DFT results

formula & symmetry & case & method & remark & result \\
\hline
PtEr & No. 194 & - & r²SCAN & - & mass density 13.30 g cm⁻³; E$_{compound}$ − E$_{competing}$ phases 48 meV/atom; density of states at the Fermi level 0.37 per eV per atom \\
(11$\bar{2}$1) Sn$_2$Ga$_3$Ba$_3$SbO$_{14}$ surface & No. 150 & - & r²SCAN & - & surface energy per unit area 1.00 J/m² \\
InScNa$_2$S$_4$ & No. 10 & - & r²SCAN & - & atomic volume 20.6 Å³/atom \\
V3Ni13Zn2 & Cmmm & - & r²SCAN & the magnetic order is undecided & largest local moment 0.19 Bohr magnetons; μ_0M_s 0.00 T; magnitude of the spin polarisation P at the Fermi energy 0.00 %; energy advantage of parallel spin alignment over the best alternative arrangement 0.0 meV per magnetic atom \\
Hg5CdZn2S8 & P-42m & - & r²SCAN & - & atomic volume 24.1 Å³/atom \\
BaHo$_3$(OH)$_{10}$F·H$_2$O & No. 1 & - & HSE06 & 4f levels left out & calculated direct gap E$_g$^dir 6.38 eV \\
Tl$_2$Zr$_3$C$_2$ & No. 164 & - & r²SCAN & - & mass density 9.10 g cm⁻³; E$_{compound}$ − E$_{competing}$ phases 50 meV/atom; cohesive energy of the solid 5.90 eV atom⁻¹; density of states at the Fermi level 0.36 per eV per atom \\
SrIn2O4 & Pnma & - & derived from HSE06, and from the study of self-trapping (r2SCAN, with the carrier's self-interaction removed), with any spin-orbit correction & - & calculated separation of the self-trapped hole level from the CBM (any SOC correction included in the gap) 2.16 eV \\
MoTaRbSe$_2$S$_2$ & No. 25 & - & r2SCAN+rVV10 & - & shear modulus 28 GPa; Young's modulus 70 GPa \\
V$_2$NbTlO$_8$ & No. 11 & - & r²SCAN & - & ΔH$_f$ -2.43 eV atom⁻¹ \\
MgSiP$_2$ & No. 33 & - & r²SCAN & - & ΔH$_f$ -0.52 eV atom⁻¹ \\
Ag24TcSb7O31F & P1 & - & r²SCAN & - & ΔH$_f$ -0.79 eV atom⁻¹ \\
Y7ThN8 & P4332 & - & r²SCAN & - & surface energy of the most stable facet and termination 1.13 J/m²; work function of the most stable termination of the lowest-energy surface 1.80 eV \\
GdVO4 & I41/amd & - & r²SCAN & - & shear modulus 49 GPa; Young's modulus 130 GPa \\
Na$_2$Ge$_3$P$_3$ & No. 12 & - & r²SCAN & - & atomic volume 22.6 Å³/atom \\
wollastonite (CaSiO3) & P-1 & neutral O vacancy, O-rich & r²SCAN & - & energy of formation 5.88 eV \\
Al$_4$Ni$_3$O$_9$ & No. 2 & - & HSE06 & - & calculated bandgap 4.25 eV \\
(0 0 1) Ni$_{13}$Ta$_3$Ti$_2$Te$_2$ surface & No. 115 & spin polarisation off & r²SCAN & - & surface energy per unit area 0.06 J/m² \\
CrTiO4 & Cmmm & - & r²SCAN & - & largest local moment 1.84 Bohr magnetons; μ_0M_s 0.39 T; magnitude of the spin polarisation P at the Fermi energy 100 %; energy advantage of parallel spin alignment over the best alternative arrangement 24 meV per magnetic atom \\
V$_7$CaO$_8$ & No. 12 & - & r2SCAN+U & - & mass density 5.19 g cm⁻³; E$_{compound}$ − E$_{competing}$ phases 35 meV/atom \\
(0 0 1) Al$_2$Hf surface & No. 141 & - & r²SCAN & - & work function Φ 4.18 eV \\
N$_3$H$_{12}$KSn$_4$F$_{12}$ & No. 1 & - & r²SCAN & - & bulk elastic modulus 10 GPa \\
TiVSbO6 & P-421m & - & r2SCAN+U & - & shear modulus 108 GPa; Young's modulus 279 GPa \\
NbTcO4 & Pbcn & - & r²SCAN & - & E$_{compound}$ − E$_{competing}$ phases 41 meV/atom; density of states at the Fermi level 0.06 per eV per atom \\